Calculations on SnMo3Se8 (space group Imm2, orthorhombic) with rev-vdW-DF2 yield a computed Eg of 0.0 eV.

Calculations on Bi3AlO6 (space group R3, rhombohedral) (ε_biax = +3% in the (0001) plane, all other strains zero) with PBE0@PBE yield a computed Eg of 4.1 eV.

Calculations on ordered WS1.5Se0.5 (space group P3m1, trigonal) with LDA yield a computed Eg of 0.9 eV.

Calculations on LiGeNO (space group Pca2_1, orthorhombic) (in the LiSiNO lattice) with HSE06@PBE yield a computed Eg of 5.4 eV.

Calculations on wurtzite GaN (space group P63mc) with GW (G0W0 from LDA) yield a computed Eg of 2.9 eV. Experimentally, GaN (P63mc) has a band gap of 3.39 eV (2H, direct).

With RPBE, we obtain for SnSi2O6 (space group C2) a computed Eg of 3.4 eV.

With HSE, we obtain for ThHf2O6 (space group P-31m, trigonal) a computed Eg of 6.2 eV.

With PBE0, we obtain for Cd3Se2Te (space group P3m1) a computed Eg of 1.3 eV.

With r2SCANh, we obtain for h-boron nitride (space group P6_3/mmc, hexagonal) a computed Eg of 4.9 eV. In the lab, it shows a band gap of 5.96 eV (hexagonal, quasi-direct).

Calculations on a sheet of BiSbTe3 (+1% biaxial strain in its plane) with LDA (VWN) yield a computed Eg of 0.6 eV.

Calculations on CuInSTe (space group I212121) (+3.6% shear strain between [100] and [010]) with GGA-PBE yield a computed Eg of 0.0 eV.

With r²SCAN, we obtain for a 2D sheet of Sn2VS4Se2 a computed Eg of 0.2 eV.

With GW (G0W0 from PBE), we obtain for PbSnSTe (space group R3m, rhombohedral) (2 GPa) a computed Eg of 0.3 eV.

With HSE, we obtain for rutile-type zirconium oxide (space group P4_2/mnm, tetragonal) (ε_biax = +3.6% in the (001) plane, all other strains zero) a computed Eg of 5.0 eV. Experiment gives ZrO2 (phase not stated) a band gap of 5.8 eV (gate oxide).

With HSE06@PBE, we obtain for NaCs3BrICl2 (space group P4/mmm, tetragonal) a computed Eg of 4.6 eV.

Calculations on GaBN2 (space group P-62m, hexagonal) with HSE06@PBE yield a computed Eg of 3.5 eV.